DFT results

amorphous HfO2 film with TaN(001) top and bottom electrodes and 4.8 × 10¹⁴ cm⁻² of extra oxygen, Ta atom (bonded to 5 N at 1.98 to 2.40 Å and 1 O at 2.23 Å; 2.0 Å from the defect's centre; in the electrode's outer plane) at an O vacancy (2.0 Å into the amorphous HfO2 from the electrode's outer plane) in a stack / r2SCAN ΔSCF (remark: atoms' shifts narrowly missed their lab check; one small model of the interface; the stack has a lower, rebuilt form; includes a wider rearrangement of the stack; atoms move off their sites; a lower structure may be missing) / Fermi-referenced Ta 4f binding energy of the solid minus the vacuum-referenced value for TaF5 gas: -11.67 eV / Ta 4f CLS vs. the average BE in the defect-free electrode interior: 0.19 eV